When NaBaCdSb (F-43m) is calculated with r2SCAN, the electron effective mass m* is 0.19 m0.
When scheelite strontium tungstate (#88) (+1.5% shear strain between [001] and [100]) is calculated with r2SCAN, the electron effective mass m* is 3.01 m0.
When rhombohedral bismuth copper oxide (BiCuO<sub>2</sub>) (#166) is calculated with r2SCAN, the electron effective mass m* is 0.41 m0.
When palmierite-type Ba<sub>3</sub>Nb<sub>2</sub>O<sub>8</sub> (#166) (+0.5% biaxial strain in the (0001) plane) is calculated with PBEsol, the electron effective mass m* is 0.43 m0.
We ran LDA on orthorhombic Ga<sub>2</sub>BPAs<sub>2</sub> (#44) and found that its electron effective mass m* is 0.32 m0.
We ran r2SCAN+D3(BJ) on monoclinic Bi<sub>2</sub>Al<sub>2</sub>Te<sub>3</sub>S<sub>3</sub> (#6) and found that its electron effective mass m* is 0.26 m0.
We ran r2SCAN+D3(BJ) on orthorhombic TaOBr<sub>3</sub> (tantalum(V) oxybromide) (#39) (remark: doubtful: the result may have an error that comes from the set-up or the analysis) and found that its electron effective mass m* is 1.79 m0.
When tetragonal magnesium tin oxide (MgSn<sub>3</sub>O<sub>4</sub>) (#107) (+2.4% shear strain between [110] and [001]) is calculated with rev-vdW-DF2, the electron effective mass m* is 0.49 m0.